Computed values

r2SCAN+rVV10 run on bare ruthenium(0001), TiBr4 adsorbed on a full inhibitor layer of butanethiol (bound by BuSH → C4H9S* + ½ H2; 5.7 per nm²), supercell area of 1.57 nm² (remark: not checked against measurements) finished: adsorption energy for molecular (undissociated) adsorption, negative if favourable = -0.77 eV
optB88-vdW//r2SCAN+rVV10 run on (0001) surface of wurtzite CoO bearing 5.7 bridging OH groups per square nanometre, representing cobalt native oxide, tricarbonyl(trimethylenemethane)ruthenium adsorbed on a full inhibitor layer of butanethiol (bound by BuSH + OH* → C4H9S* + H2O; 5.7 per nm²), less one molecule per cell,, supercell area of 1.40 nm² (remark: not checked against measurements; this method nearly closes the oxide's gap) finished: adsorption energy for molecular (undissociated) adsorption, negative if favourable = -0.66 eV
optB88-vdW//r2SCAN+rVV10 run on (101) face of α-cristobalite (SiO2) bearing 4.9 NH2 groups per square nanometer, methoxo(methyl)bis(methylcyclopentadienyl)hafnium adsorbed, supercell area of 1.63 nm² (remark: not checked against measurements; the slab has a lower form; the surface is metastable, as it has a lower form) finished: adsorption energy for molecular (undissociated) adsorption, negative if favourable = -1.15 eV
rev-vdW-DF2//r2SCAN+rVV10 run on bare W(110), MoF6 adsorbed on a full inhibitor layer of aniline (bound by aniline → C6H6N* + ½ H2; 2.7 per nm²), 1.48 nm² cell (remark: not checked against measurements) finished: adsorption energy for molecular (undissociated) adsorption, negative if favourable = -1.82 eV
rev-vdW-DF2//r2SCAN+rVV10 run on TiN(111) with a full monolayer of O at the next-layer N lattice sites and 1/3 ML H bonded to O, WCl5 adsorbed, supercell area of 0.93 nm² (remark: not checked against measurements; crowded by its periodic images; includes a surface proton's move; the adsorbed molecule is an ion) finished: adsorption energy for molecular (undissociated) adsorption, negative if favourable = -1.22 eV
HSE06-D3(BJ)//r2SCAN+rVV10 run on dimerized Si(100)-(2×1) slab bearing one NH2 per dimer along one side of the row and one H per dimer along the other, Mo(CO)6 adsorbed, supercell area of 1.18 nm² (remark: not checked against measurements) finished: adsorption energy for molecular (undissociated) adsorption, negative if favourable = -0.60 eV
optB88-vdW//r2SCAN+rVV10 run on amorphous HfO2 with 6.7×10¹⁴ OH/cm², tris(cyclopentadienyl)lanthanum adsorbed on a full inhibitor layer of aniline (bound by aniline + OH* → C6H6N* + H2O; 4.2 per nm²), less one molecule per cell,, supercell area of 1.19 nm² (remark: not checked against measurements; one patch of a glass that a learned potential made) finished: adsorption energy for molecular (undissociated) adsorption, negative if favourable = -1.34 eV
HSE06-D3(BJ)//r2SCAN+rVV10 run on amorphous InGaZnO4 with 6.9 OH per nm², tetrakis(ethylmethylamido)hafnium adsorbed, 2.33 nm² cell (remark: not checked against measurements; includes a rearrangement of the surface; one patch of a glass that a learned potential made; the adsorbed molecule has a nearly broken bond; the slab has a lower form) finished: adsorption energy for molecular (undissociated) adsorption, negative if favourable = -2.55 eV